First-principles data

- CdMg4SeTe4 (I4/mmm), at 4 GPa: AM05 V/N 24 Å3/atom
- CdZnSc4O8 (F-43m): PBEsol E_form -2.9 eV per atom
- HfPdCuGa (F-43m): vdW-DF2 DOS near E_F (about ±0.2 eV) 0.419 states/eV per atom, average Fermi velocity 5.225 10⁵ m/s, arithmetic mean of the Voigt and Reuss shear moduli 9.96 GPa, VRH Young's modulus 29.04 GPa, c11 114.0 GPa, c12 113.0 GPa
- Nb2CrCu (Fm-3m): r²SCAN mass per unit volume 8.394 g cm⁻³, ⟨d_NN⟩ 2.685 Å, unit-cell edge length a 6.201 Å, average Cu-site bond length (8 nearest neighbors) 2.685 Å
- Ga3InS6 (R3): r²SCAN V/N 19 Å3/atom
- NaMgP (P4/nmm): HSE06 calculated min. direct gap 2.501 eV
- NiAu2In (P4/mmm): PBEsol product of resistivity and electron mean free path, averaged over directions 9.036 10⁻¹⁶ Ω m², (ρλ)_ab 8.825 10⁻¹⁶ Ω m², ρ × λ parallel to the c axis 9.490 10⁻¹⁶ Ω m², Poisson's ratio (Hill) 0.397, longitudinal wave velocity of the polycrystalline aggregate 3.701 km s⁻¹, polycrystalline transverse sound velocity 1.527 km s⁻¹
- Sn2S (P6_3/mmc): PBEsol calculated band gap 0.0 eV